Calculated properties

c-[CH(O)CH$_2$CH$_2$CHCHCH$_2$CH$_2$CH]* + O* → c-[CCH(O)CH$_2$CH$_2$CHCHCH$_2$CH$_2$]* + OH* on Ir(111) was studied in rev-vdW-DF2 (remark: this method missed its lab check), where its activation barrier from the separately adsorbed reactants equals 1.06 eV.

Within rev-vdW-DF2, the Langmuir–Hinshelwood step MoO$_2$Br$_2$* + BH$_2$* → MoO$_2$Br* + BH$_2$Br* on Mo(111) (remark: this method missed its lab check; only an estimate, as no saddle converged; a reactant or product has no intact minimum) is found to have an activation barrier from the separately adsorbed reactants of 1.57 eV.

Within rev-vdW-DF2, the reaction AlCl* + H* → Al* + HCl* on Rh(111) (remark: this method missed its lab check) is found to have an activation barrier from the separately adsorbed reactants of 2.07 eV.

Within rev-vdW-DF2, the reaction Me-amd* + O* → CH3NC(CH3)NCH2* + OH* on Ru(0001) (Me-amd: N,N'-dimethylacetamidinate) (remark: this method missed its lab check) is found to have an activation barrier from the separately adsorbed reactants of 1.34 eV.